Computed values

formula, case, theory, remark, desorption energy of the etch product [eV]
bare (110) surface of rutile TiO2, "reaction Ti(tfac)4* + 4 H* (on O) → Ti vacancy holding 4 H + Ti(tfac)4(g) (tfac = trifluoroacetylacetonate) at a top Ti atom (originally bonded to 5 O), surface area of 1.15 nm² per cell", rev-vdW-DF2//r2SCAN+rVV10, not checked against measurements; crowded by its periodic images; sensitive to the slab's thickness, 2.28
bare α-Al2O3(0001), "reaction AlCl3(DME)* + 3 H* (on O) → Al vacancy holding 3 H + AlCl3(DME)(g) (DME = 1,2-dimethoxyethane) at a top Al atom (originally bonded to 3 O), 1.37 nm² cell", r2SCAN+rVV10, not checked against measurements; a state may be metastable, 3.60
amorphous HfOF2, "reaction HfI2* + 2 F* → Hf vacancy + HfF2I2(g) at a top Hf atom (originally bonded to 6 F), surface area of 1.39 nm² per cell", ωB97M-V//r2SCAN+rVV10, not checked against measurements; a state may be metastable; one site of one small amorphous model, 2.93
MnCl2(10-14), "reaction Mn(SCH3)2* → Mn vacancy + Mn(SCH3)2(g) at a top Mn atom (originally bonded to 5 Cl), surface area of 1.58 nm² per cell", r2SCAN+rVV10, not checked against measurements, 3.51
α-AlF3(01-12) at its sixfold site, "reaction Al(CF3COO)* + 2 F* → Al vacancy + AlF2(CF3COO)(g) at a top Al atom (originally bonded to 6 F), 1.92 nm² cell", ωB97M-V//r2SCAN+rVV10, not checked against measurements, 6.39
SnF4(001), "reaction Sn(PEt3)2* + 4 F* → Sn vacancy + SnF4(PEt3)2(g) at a top Sn atom (originally bonded to 6 F), surface area of 1.65 nm² per cell", HSE06-D3(BJ)//r2SCAN+rVV10, not checked against measurements; a state may be metastable, 3.53
HfF4(-111), "reaction HfH2* + 2 F* → Hf vacancy + HfH2F2(g) at a top Hf atom (originally bonded to 6 F), surface area of 1.78 nm² per cell", ωB97M-V//r2SCAN+rVV10, not checked against measurements, 3.00
fluorine-terminated m-HfO2(-111) with a F surface density of 18.3 nm⁻², "reaction Hf(Me2amd)3* + F* → Hf vacancy + HfF(Me2amd)3(g) (Me2amd = N,N'-dimethylacetamidinate) at a top Hf atom (originally bonded to 6 F; already out on the surface, 6.3 Å from its lattice site), surface: rebuilt, cell area: 1.31 nm²", ωB97M-V//r2SCAN+rVV10, "not checked against measurements; the surface has many rebuilt forms, and lower ones may exist; the surface is metastable, as it has a lower form", 4.26